First-principles data

Within DFT-r2SCAN, SrAu3Zn (space group I4mm) is found to have a width of hyperbolic range of 0.00 eV and a mean interband ε2 from 800 to 2500 nm of 30. Within DFT-r2SCAN, CaAu3Bi (space group Cmcm) is found to have a width of hyperbolic range of 0.00 eV and a mean interband ε2 from 800 to 2500 nm of 43. Within DFT-r2SCAN, Ca8Ir2Ga (space group C2/m) is found to have a width of hyperbolic range of 0.00 eV and a mean interband ε2 from 800 to 2500 nm of 26. Within DFT-r2SCAN, CaCuZn3 (space group Cmcm) is found to have a width of hyperbolic range of 0.00 eV and a mean interband ε2 from 800 to 2500 nm of 45. Within DFT-r2SCAN, La2YS3 (space group P-3m1) is found to have a width of hyperbolic range of 0.00 eV and a mean interband ε2 from 800 to 2500 nm of 5.0. Ba2SrCu2 (space group P4/mbm) was studied in DFT-r2SCAN, where its width of hyperbolic range equals 0.00 eV and its mean interband ε2 from 800 to 2500 nm equals 35. Within DFT-r2SCAN, La2NiAu3Sn4 (space group P-4m2) is found to have a width of hyperbolic range of 0.00 eV and a mean interband ε2 from 800 to 2500 nm of 28. LaAg2In (space group P63/mmc) was studied in DFT-r2SCAN, where its width of hyperbolic range equals 0.00 eV and its mean interband ε2 from 800 to 2500 nm equals 32. CaMg3Ga4 (space group P4/mmm) was studied in DFT-r2SCAN, where its width of hyperbolic range equals 0.00 eV and its mean interband ε2 from 800 to 2500 nm equals 57. Within DFT-r2SCAN, BaAu4In3 (space group P4/mmm) is found to have a width of hyperbolic range of 0.00 eV and a mean interband ε2 from 800 to 2500 nm of 48. Within DFT-r2SCAN, La3Ir3Si7 (space group Amm2) is found to have a width of hyperbolic range of 0.00 eV and a mean interband ε2 from 800 to 2500 nm of 36. YMg7Ag5 (space group Imm2) was studied in DFT-r2SCAN, where its width of hyperbolic range equals 0.00 eV and its mean interband ε2 from 800 to 2500 nm equals 47. Within r2SCAN+rVV10, Sr2La4Sb3N2 (space group I4/mmm) is found to have a width of hyperbolic range of 0.35 eV and a mean interband ε2 from 800 to 2500 nm of 2.8. ErRhGa (space group Pnma) was studied in DFT-r2SCAN, where its width of hyperbolic range equals 0.00 eV and its mean interband ε2 from 800 to 2500 nm equals 39. Within DFT-r2SCAN, Y2Ni3AgSi4 (space group P-4m2) is found to have a width of hyperbolic range of 0.00 eV and a mean interband ε2 from 800 to 2500 nm of 25. Within DFT-r2SCAN, SrAu4Zn2Al (space group R-3m) is found to have a width of hyperbolic range of 0.00 eV and a mean interband ε2 from 800 to 2500 nm of 40. Within DFT-r2SCAN, NiIr2Zn (space group C2/m) is found to have a width of hyperbolic range of 0.00 eV and a mean interband ε2 from 800 to 2500 nm of 58. Within DFT-r2SCAN, YSc2SnC (space group P4/mmm) is found to have a width of hyperbolic range of 0.00 eV and a mean interband ε2 from 800 to 2500 nm of 9.5. CsCo2As2 (space group I4/mmm) was studied in DFT-r2SCAN, where its width of hyperbolic range equals 0.06 eV and its mean interband ε2 from 800 to 2500 nm equals 9.7. Within DFT-r2SCAN, Ba3Mg2Ag2Au4 (space group P-3m1) is found to have a width of hyperbolic range of 0.00 eV and a mean interband ε2 from 800 to 2500 nm of 26. Within DFT-r2SCAN, La3Ni4Zn4 (space group Immm) is found to have a width of hyperbolic range of 0.00 eV and a mean interband ε2 from 800 to 2500 nm of 48. HfTi4Al (space group Cmmm) was studied in DFT-r2SCAN, where its width of hyperbolic range equals 0.00 eV and its mean interband ε2 from 800 to 2500 nm equals 49. Rh3AuAl4 (space group P4/mmm) was studied in DFT-r2SCAN, where its width of hyperbolic range equals 0.00 eV and its mean interband ε2 from 800 to 2500 nm equals 32. Within DFT-r2SCAN, Y6Ni2Rh (space group Immm) is found to have a width of hyperbolic range of 0.00 eV and a mean interband ε2 from 800 to 2500 nm of 34.